First-principles data

We ran DFT (PBE) on Co3Ni4Fe (space group P2/m) and found that its mean distance from the Fe site to its 12 nearest neighbours is 2.495 Å. When FePtNi2 (space group P2/m) is calculated with DFT (PBE), the mean distance from the Fe site to its 12 nearest neighbours is 2.610 Å.